1. magnesium cadmium selenide (Mg<sub>3</sub>CdSe<sub>4</sub>) (P-43m, cubic): DFT-PBEsol hole eff. mass (directional harmonic avg.) 0.415 m_0, formation energy referenced to the F-43m phases of CdSe and MgSe 1.108 meV per atom
2. rubidium sodium phosphide (Rb<sub>2</sub>NaP) (P6<sub>3</sub>/mmc, hexagonal): DFT-PBEsol (remark: doubtful) hole eff. mass (directional harmonic avg.) 1.055 m_0
3. AlGeO<sub>3</sub> (P-31m, trigonal): DFT-r2SCAN hole eff. mass (directional harmonic avg.) 0.688 m_0, VRH shear modulus G 77.01 GPa, Young's modulus (Voigt–Reuss–Hill average) 196.7 GPa, C<sub>11</sub> 337.5 GPa, C<sub>12</sub> 90.38 GPa, C<sub>13</sub> 71.06 GPa
4. Sc<sub>3</sub>BiSe<sub>4</sub>S<sub>2</sub> (P2<sub>1</sub>/m, monoclinic): DFT-PBEsol hole eff. mass (directional harmonic avg.) 0.701 m_0, formation energy referenced to the P21/m phases of Sc<sub>3</sub>BiS<sub>6</sub> and Sc<sub>3</sub>BiSe<sub>6</sub> 8.932 meV per atom
5. Nb<sub>4</sub>Co<sub>4</sub>Si<sub>3</sub>Ge (P-43m, cubic): DFT-r2SCAN hole eff. mass (directional harmonic avg.) 0.561 m_0, VRH shear modulus G 116.0 GPa, Young's modulus (Voigt–Reuss–Hill average) 292.8 GPa, formation energy referenced to the F-43m phases of NbCoGe and NbCoSi 0.379 meV per atom, ν<sub>H</sub> 0.263, isotropic aggregate V<sub>P</sub> 7.088 km s⁻¹
6. Fr5HF4 (I4/m): DFT-HSE06 (remark: doubtful) hole eff. mass (directional harmonic avg.) 1.403 m_0
7. barium tin oxide (BaSnO<sub>2</sub>) (Pmmn, orthorhombic): DFT-PBEsol hole eff. mass (directional harmonic avg.) 1.627 m_0, maximum zone-centre vibrational frequency of the computational cell 644.2 1/cm
8. lanthanum hafnium oxide (La<sub>4</sub>Hf<sub>3</sub>O<sub>12</sub>) (R-3, rhombohedral): DFT-r2SCAN (remark: doubtful) hole eff. mass (directional harmonic avg.) 1.222 m_0
9. CsK3Sc4Te8 (Imm2): DFT-r2SCAN hole eff. mass (directional harmonic avg.) 0.365 m_0, formation energy referenced to the P63/mmc phases of CsScTe<sub>2</sub> and KScTe<sub>2</sub> 6.214 meV per atom
10. spinel Ag<sub>2</sub>WO<sub>4</sub>: DFT-PBEsol hole eff. mass (directional harmonic avg.) 2.234 m_0
11. HgZn<sub>2</sub>SSe<sub>2</sub> (I-4m2, tetragonal): TASK hole eff. mass (directional harmonic avg.) 0.313 m_0
12. Y<sub>4</sub>N<sub>2</sub>BrCl<sub>5</sub> (Cm, monoclinic): DFT-PBEsol hole eff. mass (directional harmonic avg.) 2.348 m_0, formation energy referenced to the C2/m phases of Y<sub>2</sub>NCl<sub>3</sub> and Y<sub>2</sub>NBr<sub>3</sub> -2.117 meV per atom
13. Mg2Cd3Se2Te3 (I-4m2): r2SCAN+D4 hole eff. mass (directional harmonic avg.) 0.350 m_0
14. Sn<sub>2</sub>PtS<sub>4</sub>Se<sub>2</sub> (Cm, monoclinic), sheet, 1 layer thick: r2SCAN-L hole eff. mass (directional harmonic avg.) 0.435 m_0
15. rubidium magnesium iodide (Rb<sub>2</sub>MgI<sub>4</sub>) (I4/mmm, tetragonal): DFT-r2SCAN (remark: doubtful: two programs disagree under PBEsol) hole eff. mass (directional harmonic avg.) 1.459 m_0
16. francium copper oxide (FrCuO) (Cmcm, orthorhombic): DFT (LDA) hole eff. mass (directional harmonic avg.) 2.229 m_0
17. Sr8TeSe3H8 (C2/m): DFT-PBEsol (remark: doubtful: it relaxed to a cell whose proportions differ from the given one's by over 8%) hole eff. mass (directional harmonic avg.) 0.696 m_0, formation energy referenced to the I4/mmm phases of Sr<sub>2</sub>TeH<sub>2</sub> and Sr<sub>2</sub>SeH<sub>2</sub> 6.235 meV per atom
18. CdGeBr<sub>4</sub> (C2/m, monoclinic): LDA (VWN) (remark: doubtful) hole eff. mass (directional harmonic avg.) 1.107 m_0
19. InSiTe<sub>3</sub> (C2/m, monoclinic): DFT (LDA) hole eff. mass (directional harmonic avg.) 0.390 m_0
20. yttrium selenide (Y<sub>2</sub>Se<sub>3</sub>) (C2/c, monoclinic): mBEEF (remark: doubtful) hole eff. mass (directional harmonic avg.) 0.579 m_0
21. BaCaCdAsBi (Cmc2<sub>1</sub>, orthorhombic): DFT-PBEsol (remark: doubtful: the gap is so narrow that the bands may be inverted) hole eff. mass (directional harmonic avg.) 0.097 m_0
22. GeS2 (P21/c): HSE06+D3(BJ) hole eff. mass (directional harmonic avg.) 0.769 m_0
23. WMo2STe4Se (Cm): r2SCAN+rVV10 hole eff. mass (directional harmonic avg.) 1.269 m_0, formation energy referenced to the Cm phases of WMo<sub>2</sub>SSe<sub>5</sub> and WMo<sub>2</sub>STe<sub>5</sub> 7.231 meV per atom
24. Ba4Sr3CaTe8 (R-3m): r2SCAN+rVV10 hole eff. mass (directional harmonic avg.) 0.434 m_0
25. β-Si3N4 (P63/m): MS2 hole eff. mass (directional harmonic avg.) 1.007 m_0
26. Ga<sub>2</sub>TeS<sub>5</sub> (P1, triclinic): DFT-r2SCAN (remark: doubtful: two programs disagree under PBEsol) hole eff. mass (directional harmonic avg.) 1.482 m_0, S-wave velocity of the polycrystalline material 1.817 km s⁻¹, elastic Debye temperature θ<sub>D</sub> 202.6 K
27. SrAs<sub>2</sub>Se<sub>2</sub>S<sub>2</sub> (P1, triclinic): rSCAN (remark: doubtful) hole eff. mass (directional harmonic avg.) 1.296 m_0
28. Al<sub>5</sub>InGa<sub>2</sub>Te<sub>2</sub>Se<sub>6</sub> (Pm, monoclinic): r2SCAN+D3(BJ) hole eff. mass (directional harmonic avg.) 0.338 m_0
29. W<sub>2</sub>S<sub>3</sub>Se (Cm, monoclinic), sheet, 2L: r2SCAN+rVV10 hole eff. mass (directional harmonic avg.) 1.119 m_0
30. Cs<sub>2</sub>SrGe<sub>2</sub>Se<sub>4</sub> (C2/m, monoclinic): PBEsol+D3(BJ) hole eff. mass (directional harmonic avg.) 0.550 m_0
31. BaGe<sub>7</sub>As<sub>10</sub>P<sub>2</sub> (P-1, triclinic): DFT-r2SCAN hole eff. mass (directional harmonic avg.) 0.411 m_0, formation energy referenced to the R-3 phases of BaGe<sub>7</sub>P<sub>12</sub> and BaGe<sub>7</sub>As<sub>12</sub> 5.885 meV per atom
32. Mo<sub>2</sub>SeTe<sub>3</sub> (Cm, monoclinic), sheet, 3L: r2SCAN+rVV10 (remark: doubtful) hole eff. mass (directional harmonic avg.) 0.678 m_0